Task: estimate the HSE06 hybrid DFT result for LaCoAl5 (space group P4/mmm).
Answer: min. optical phonon freq. at Γ (imag. as negative) 135.0 cm-1